PBEsol run on ordered W0.5Mo0.5Se1.5Te0.5, two-dimensional (2D) nanosheet (remark: doubtful) finished: ionisation energy = 5.33 eV